Calculated properties

LaLiAuAg (R3m) / r2SCAN+SOC / average DOS within approximately ±0.2 eV of the Fermi level: 0.753 states/eV per atom / Fermi velocity averaged over the Fermi surface: 2.853 10⁵ m/s
Ti2SnS2Se4 (P3m1) / rev-vdW-DF2 / average DOS within approximately ±0.2 eV of the Fermi level: 0.186 states/eV per atom
ordered HgS0.25Se0.75 (R-3m) / HSE06 (remark: doubtful) / average DOS within approximately ±0.2 eV of the Fermi level: 0.375 states/eV per atom
WAs2 (C2/m), +2.4% biaxial strain in the (010) plane, other dimensions held / v2-sregTM / average DOS within approximately ±0.2 eV of the Fermi level: 0.425 states/eV per atom
CSi7 (Amm2) / MN15-L / average DOS within approximately ±0.2 eV of the Fermi level: 0.047 states/eV per atom
Si4CGe3 (Amm2), at 6 GPa / r²SCAN / average DOS within approximately ±0.2 eV of the Fermi level: 0.055 states/eV per atom
CuPtF6 (R-3) / vdW-DF-cx / average DOS within approximately ±0.2 eV of the Fermi level: 0.680 states/eV per atom / spin polarization ratio near the Fermi energy: -99.88 % / highest spin magnetic moment among all atomic sites: 0.662 μ_B
Ir5Al3 (Cmmm), on the lattice of Pt5Al3 / WC / average DOS within approximately ±0.2 eV of the Fermi level: 0.837 states/eV per atom
Rh2ZnGa (P4/mmm) / LDA / average DOS within approximately ±0.2 eV of the Fermi level: 0.267 states/eV per atom / Fermi velocity averaged over the Fermi surface: 7.311 10⁵ m/s
Sc2HfAg (P4/mmm) / HSE06 (remark: doubtful) / average DOS within approximately ±0.2 eV of the Fermi level: 0.847 states/eV per atom / Fermi velocity averaged over the Fermi surface: 3.177 10⁵ m/s
CdEr3N (Pm-3m) / HSE06 / average DOS within approximately ±0.2 eV of the Fermi level: 0.323 states/eV per atom / spin polarization ratio near the Fermi energy: -31.75 % / highest spin magnetic moment among all atomic sites: 3.002 μ_B
rock-salt CdO, -0.8% uniaxial strain along [001] / WC / average DOS within approximately ±0.2 eV of the Fermi level: 0.220 states/eV per atom / Fermi velocity averaged over the Fermi surface: 2.291 10⁵ m/s